Simulation summary

crystal & symmetry & method & formation energy [eV per atom] \\
\hline
ZnCo3O4 & I-42m & r2SCAN+U & -1.34 \\